Calculated properties

gas-phase reaction [AlMe2(SMe)]2 → 2 AlMe2(SMe); ωB97M-V//PBE0-D3(BJ) (remark: not checked against measurements); Gibbs energy of reaction at 700 K and 1 bar: 24 kJ/mol
gas-phase reaction V(NtBu)(NMe2)3 → V(NtBu)H(NMe2)2 + MeN=CH2; ωB97M-V//PBE0-D3(BJ) (remark: not checked against measurements); Gibbs energy of reaction at 700 K and 1 bar: 37 kJ/mol